DFT results

the reaction MoOF2* → MoOF* + F* on Mo(110); rev-vdW-DF2 (remark: this method puts whole depositions too far uphill); reaction energy (each species adsorbed separately) -0.32 eV
4H-SiC in P63mc, Zn on Si's site, in its lowest form at each charge; HSE06 (remark: not checked against measurements); change in formation energy at a hydrostatic volume change of -1.5% (charge -2, Fermi level at the valence band top) 127 meV; change in formation energy at a hydrostatic volume change of +1.5% (charge -2, Fermi level at the valence band top) -128 meV; change in formation energy at -2% biaxial strain in the (001) plane (charge -2, Fermi level at the valence band top) 140 meV; change in formation energy at +2% biaxial strain in the (001) plane (charge -2, Fermi level at the valence band top) -503 meV; change in formation energy at -1% strain under uniaxial stress along [100] in the most favourable orientation (charge -2, Fermi level at the valence band top) -77 meV; change in formation energy at +1% strain under uniaxial stress along [100] in the most favourable orientation (charge -2, Fermi level at the valence band top) -136 meV
an isolated pair of neutral H and Au atoms, lowest electronic state found, classical scattering by the repulsive part of the potential, H striking Au at rest, by laboratory energy; scalar-relativistic r²SCAN (remark: not checked against measurements); nuclear stopping cross section (at 101 eV) 1.19 eV Å²; nuclear stopping cross section (at 302 eV) 1.82 eV Å²; nuclear stopping cross section (at 1005 eV) 2.39 eV Å²; nuclear stopping cross section (at 3015 eV) 2.65 eV Å²
monoclinic (P21/c) Hf0.5Zr0.5O2 with Be on 6.25% of the cation sites and compensating vacancies on 3.12% of the O sites, stress-free, one quasi-random Hf15Zr15Be2O62 cell; PBEsol (remark: not checked against measurements); mean optical permittivity 4.93
titanium monosilicide in #62, N at a vacancy trap on the Ti sublattice, N adjacent to 2 Si and 3 Ti; r2SCAN; vibrational energy ħω of N in the fixed host (lowest of three modes) 53 meV; vibrational energy ħω of N in the fixed host (middle of three modes) 54 meV; vibrational energy ħω of N in the fixed host (highest of three modes) 55 meV
PbSnO3 perovskite, R3c, cell relaxed at zero pressure, pseudocubic frame with a ≤ b ≤ c; LDA (remark: not checked against measurements); mean polar displacement of Sn along a 0.086 Å; mean polar displacement of Sn along b 0.086 Å; mean polar displacement of Sn along c 0.086 Å
the reaction Ir(cyclo[C(CHCH3)CHCHCHCH])(cod)* → Ir(cod)* + cyclo[C(CHCH3)CHCHCHCH]* on Ir(111), cod: 1,5-cyclooctadiene; harmonic transition-state theory on rev-vdW-DF2 (remark: this method missed its lab check on barriers); log10 of the forward rate constant in s⁻¹ (200 °C) 9.9; log10 of the forward rate constant in s⁻¹ (300 °C) 10.6; log10 of the forward rate constant in s⁻¹ (400 °C) 11.0; log10 of the backward rate constant in s⁻¹ (300 °C, per site at unit coverages) 5.1
Ruddlesden-Popper Ca2HfO4, stress-free, space group Pbca, the ideal Ruddlesden-Popper cell's axes a ≤ b, single domain at 0 K and fixed strain; LDA; static permittivity along a 19.7; static permittivity along b 19.7; static permittivity along c 14.2
amorphous Ga-Zn oxide (Ga:Zn = 1:1), Zn atom (bonded to 3 O and 1 H; to 4 O without the defect; 1.71 Å from the defect) at an O vacancy holding one H (charge +1; as H on metal; the missing O was bonded to 2 Ga and 2 Zn; nearest metals Zn at 1.8 Å, Zn at 2.0 Å, Ga at 2.5 Å, Zn at 3.0 Å and Ga at 3.0 Å); r2SCAN (remark: such values missed their lab check; a learned potential made the glass); quadrupole coupling C_Q of ⁶⁷Zn -13.7 MHz; field-gradient asymmetry η 0.46
atomic Cl adsorbed on amorphous Al2O3 with 7.2 F per nm², surface coverage 0.90 /nm²; r²SCAN+rVV10 (remark: one small patch, and a learned potential made the glass; the surface is metastable, as it has a lower form; a bond of the surface opens); net Bader charge on the adsorbate -0.82 e; vacuum level shift on adsorption 0.39 eV; magnitude of the adsorbate's Hirshfeld spin moment 0.00 μB
monoclinic HfO2 in P21/c, vacancy of O next to interstitial H, charge -2, spin 1/2, on the O site with 4 Hf at a mean 2.20 Å, about C1 symmetry, nucleus: Hf with 6 O at 2.09 to 2.27 Å, with the most spin; HSE06 (remark: hardly checked against measurements for such a metal; the orbital term is left out, and may be large; the isotropic part lacks core polarization); principal ¹⁷⁷Hf hyperfine value (smallest in size) -9.99 MHz; principal ¹⁷⁷Hf hyperfine value (middle in size) -17.4 MHz; principal ¹⁷⁷Hf hyperfine value (largest in size) -30.5 MHz
unmodified copper (100), ordered monolayer of the alkyne C6H10 (R-C≡CH → RCC* + ½ H2, R = butyl), 3.94 molecules/nm², 1 per cell; optB88-vdW on rev-vdW-DF2 geometries (remark: not checked against measurements); reaction energy per molecule (from the uncoated surface and the gas, negative if favourable) -1.36 eV